Computed values

According to PBEsol, ordered Ge0.4Si0.6 (C2/m) has a d_min (non-H atoms only) of 2.355 angstrom.